Calculated properties

Calculations on LaVO3 (lanthanum vanadium trioxide) in Pm-3m with r2SCAN meta-GGA (remark: doubtful) yield a degree of spin polarisation around E_F of 99.94 % and a maximum spin magnetic moment on a single atom of 1.715 Bohr magnetons. In the lab, LaVO3 (distorted perovskite) shows an ordered moment of 1.3 μB (for V, 4.2 K, neutron diffraction).
Calculations on HfMoTi2O8 in P2 with DFT (PBEsol) (remark: doubtful: the average over energy may be far from the value at the Fermi level itself, and can even change the other way) yield a degree of spin polarisation around E_F of 63.20 %.